{"formula": "amorphous HfO2 with 6.7 OH per nm²", "case": "reaction O-H* + Hf(NMe2)4 → O-Hf(NMe2)3* + HNMe2 (Hf(NMe2)4 = tetrakis(dimethylamido)hafnium) at a full inhibitor layer of butyltrihydroxysilane (bound by Si(nBu)(OH)3 + OH* → SiC4H11O3* + H2O; 4.2 per nm²), less one molecule per cell,, 1.19 nm² cell, gas at 10 Pa", "xc": "transition-state theory on r2SCAN+rVV10", "remark": "not checked against measurements; one patch of a glass that a learned potential made; the inhibitors move aside, over an unknown barrier; the reference layer relaxed to a lower form; with estimated vibrations", "log10 of the attempt frequency for reaction from the adsorbed state in s⁻¹ at 250 °C": 9.9, "log10 k_fwd (k_fwd in s⁻¹, adsorbed reactant) at 250 °C": -18.6}
{"formula": "bare W(110) surface", "case": "tetrakis(dimethylamido)hafnium adsorbed on a full inhibitor layer of diethyl disulfide (bound by Et2S2 → 2 C2H5S*; 2.7 per nm²), 1.48 nm² supercell", "xc": "rev-vdW-DF2//r2SCAN+rVV10", "remark": "not checked against measurements", "E_ads of the molecule (negative = bound) [eV]": -0.62}